formula	system	functional	result
reaction SiCH3* → CH3* + Si* on Si-terminated PtSi(011) (axes b < a < c)	-	harmonic transition-state theory on RPBE//rev-vdW-DF2	decadic logarithm of the forward rate coefficient in s⁻¹ at 200 °C -2.0; decadic logarithm of the forward rate coefficient in s⁻¹ at 300 °C 0.6; decadic logarithm of the forward rate coefficient in s⁻¹ at 400 °C 2.5; log10 of the site-normalized backward rate constant in s⁻¹ at unit coverages, 300 °C -3.1
wurtzite AlN doped with 16.7% La on the cation sites	fully relaxed Al40La8N48 supercell, one special quasi-random structure	r2SCAN+rVV10	cell volume normalised by the number of cation sites 23.68 Å3; unit-cell c/a ratio 1.600; internal parameter u averaged over the cell 0.3824